First-principles data

PBE gives a nanosheet of BSb a computed widest gap in the density of states around EF of 0.324 eV and a computed energy of the lowest unoccupied state relative to the highest occupied state of 0.324 eV.